Calculated properties

Within DFT (LDA), the (010) surface of Sn2Sb2Se5 (Cm) (8.9 Å film) is found to have an ionization potential (IP) of 4.95 eV.
Within DFT-PBEsol, a (100)-oriented surface of tetragonal HgK2O2 (I4/mmm) (7.8 Å thick film) is found to have an ionization potential (IP) of 2.85 eV.